1. rock-salt lead(II) telluride: vdW-DF-cx net magnetic moment μ 0.00 μ_B/atom
2. molybdenum nickel silicide (Mo9NiSi6) (space group I-42m, #121), (1 1 2)-oriented surface, nonmagnetic calculation: DFT (r2SCAN) surface formation energy 2.46 J/m2
3. lanthanum copper silicide (La2CuSi3) (space group Fmmm, #69): DFT (r2SCAN) net magnetic moment μ 0.00 μ_B/atom
4. neodymium scandium silicide (Nd2ScSi2) (space group P4/mbm, #127): DFT (r2SCAN) (remark: 4f moments left out) maximum local magnetic moment 0.15 μB, magnetisation μ0M 0.04 T, Fermi-level spin polarization magnitude 13 %, ferromagnetic stabilization energy relative to the lowest competing magnetic order 5 meV per magnetic atom
5. scandium silver aluminum silicide (Sc4AgAlSi4) (space group P4/m, #83): a learned potential, harmonic, on a structure that the potential relaxed and DFT didn't lowest zone-center optical phonon frequency (MLIP, imaginary shown as negative) 86 cm-1, MLIP highest zone-center phonon frequency without the non-analytical correction 446 cm-1, lowest vibrational wavenumber among modes that double the unit cell (machine-learned force field, negative when imaginary) 68 cm-1, imaginary soft-mode frequency from an ML potential (most negative value, 0 if none) 0 cm-1, MLIP maximum phonon frequency 450 cm-1, first moment of the normalised phonon DOS from a machine-learned potential 239 cm-1
6. Bi2 Sb2 Se3 Te3 (space group R3m, #160): r2SCAN+rVV10 formation enthalpy -0.29 eV/atom
7. zirconium tantalum boride (ZrTaB4) (space group P6/mmm, #191): DFT (r2SCAN) cell volume per atom 9.7 Å³ per atom
8. Zr15GeO32 (space group P1): DFT (PBEsol) cell volume per atom 11.0 Å³ per atom